Calculations on orthorhombic Zn3S2Se(110) surface in Cmc2_1 (3.8 Å film) with r²SCAN+SOC yield an ionization potential (IP) of 6.4 eV.

With HSE06@PBE, we obtain for neutral Se on the Sn site (Se_{Sn}) (next to 5 S and 1 Se) in a sheet of Sn3S4Se2 (27-atom cell) an ionization potential (IP) of 6.6 eV.

Calculations on cubic BaSrSi(110) surface in F-43m (5.5 Å film) with HSE yield an ionization potential (IP) of 2.6 eV.

With DFT-LDA, we obtain for the (100) surface of CaYAgS3 in P21/m (7.3 Å film) an ionization potential (IP) of 5.1 eV.